Computed values

## wurtzite gallium mononitride, scandium substitutional on gallium next to a fluorine substitutional on nitrogen, charge state 0
r2SCAN results
Bader charge of Ga (one atom 3.7 Å from the defect's centre): 1.60 e
Bader charge of N (one atom 3.7 Å from the defect's centre): -1.62 e